Calculations on monoclinic Ba₃YTe₄ (P2/c) with r2SCAN+rVV10 yield a barium 5d density of states at the Fermi energy per eV per barium atom of 0.48, an yttrium 4d density of states at the Fermi energy per eV per yttrium atom of 0.94, a tellurium 5s density of states at the Fermi energy per eV per tellurium atom of 0.002 and a tellurium 5p density of states at the Fermi energy per eV per tellurium atom of 0.045. With r2SCAN+rVV10, we obtain for monoclinic PtV₂Te₆ (C2/m) a platinum 5d density of states at the Fermi energy per eV per platinum atom of 0.10, a vanadium 3d density of states at the Fermi energy per eV per vanadium atom of 0.58, a tellurium 5s density of states at the Fermi energy per eV per tellurium atom of 0.003 and a tellurium 5p density of states at the Fermi energy per eV per tellurium atom of 0.14. With r2SCAN, we obtain for Y2Rh3IrSi4 (P-4m2) an yttrium 4d density of states at the Fermi energy per eV per yttrium atom of 0.61, a rhodium 4d density of states at the Fermi energy per eV per rhodium atom of 0.38, an iridium 5d density of states at the Fermi energy per eV per iridium atom of 0.32 and a silicon 3p density of states at the Fermi energy per eV per silicon atom of 0.23. With r2SCAN, we obtain for rhombohedral Ca₃Ni₆Cu₂Al (R3̄m) a calcium 3d density of states at the Fermi energy per eV per calcium atom of 0.24, a nickel 3d density of states at the Fermi energy per eV per nickel atom of 0.63, a copper 3d density of states at the Fermi energy per eV per copper atom of 0.13 and an aluminum 3p density of states at the Fermi energy per eV per aluminum atom of 0.37. Calculations on Sc3Pd2In (P4/mmm) with r2SCAN yield a scandium 3d density of states at the Fermi energy per eV per scandium atom of 0.73, a palladium 4d density of states at the Fermi energy per eV per palladium atom of 0.19, an indium 5s density of states at the Fermi energy per eV per indium atom of 0.030 and an indium 5p density of states at the Fermi energy per eV per indium atom of 0.31. Calculations on tetragonal NiCuZn₅ (P4/mmm) with r2SCAN yield a nickel 3d density of states at the Fermi energy per eV per nickel atom of 0.56, a copper 3d density of states at the Fermi energy per eV per copper atom of 0.049 and a zinc 3d density of states at the Fermi energy per eV per zinc atom of 0.009. Calculations on tetragonal Pd₆CuSb (P4/mmm) with r2SCAN yield a palladium 4d density of states at the Fermi energy per eV per palladium atom of 0.63, a copper 3d density of states at the Fermi energy per eV per copper atom of 0.31, an antimony 5s density of states at the Fermi energy per eV per antimony atom of 0.15 and an antimony 5p density of states at the Fermi energy per eV per antimony atom of 0.26. With r2SCAN, we obtain for Ca2ScRh5Si2 (P4/mbm) a calcium 3d density of states at the Fermi energy per eV per calcium atom of 0.18, a scandium 3d density of states at the Fermi energy per eV per scandium atom of 0.32, a rhodium 4d density of states at the Fermi energy per eV per rhodium atom of 0.29 and a silicon 3p density of states at the Fermi energy per eV per silicon atom of 0.30.